First-principles data

transition-state theory on r2SCAN+rVV10 predicts that the etch step (*N)2(*NH)SiF + HF(g) + HF(g) → (*N)(*NH)SiF2 + *NH + HF(g) (HF breaking the Si-N back bond (to *N), with a second HF as the proton's relay) on NH<sub>2</sub>/NH-terminated a-Si<sub>3</sub>N<sub>4</sub> (4.3 NH<sub>2</sub> nm⁻², 4.3 NH nm⁻²) (Si center, neighbors before reaction F (1.61 Å), N (1.70 Å), N (1.78 Å) and N (1.82 Å), scission of the 1.78 Å bond, 1.16 nm² cell) (remark: this method missed its lab check on barriers; a higher saddle may lie on the way; a proton is already shared or passed in the adsorbed state; its edge-sharing tetrahedra may be unusually reactive; one patch of a glass that a learned potential made; one site of one small amorphous model; the surface is metastable, as it has a lower form) has a common logarithm of the rate coefficient in s⁻¹ for crossing the barrier from the adsorbed state at 25 °C of -14.4, a common logarithm of the rate coefficient in s⁻¹ for crossing the barrier from the adsorbed state at 250 °C of -2.7 and a common logarithm of the rate coefficient in s⁻¹ for crossing the barrier from the adsorbed state at 600 °C of 3.5.
transition-state theory on HSE06-D3(BJ)//r2SCAN+rVV10 predicts that the reaction O-InMe2* + OH → O-InMe(OH)* + Me (ligand's substitution by a radical; following O-H* + InMe3 → O-InMe2* + CH4; the grafted In is bonded to one O and one OH of the surface) on hydroxylated bixbyite In2O3(111), with 3.4 bridging OH per nm² (1.78 nm² cell) (remark: not checked against measurements; a barrierless path may exist; a lower path may exist; the surface has already gained unpaired spins) has a log10 of the rate coefficient in s⁻¹ for crossing the barrier out of the adsorbed state at 100 °C of 10.9, a log10 of the rate coefficient in s⁻¹ for crossing the barrier out of the adsorbed state at 200 °C of 11.3, a log10 of the rate coefficient in s⁻¹ for crossing the barrier out of the adsorbed state at 300 °C of 11.5 and a log10 of the rate coefficient in s⁻¹ for crossing the barrier out of the adsorbed state at 400 °C of 11.7.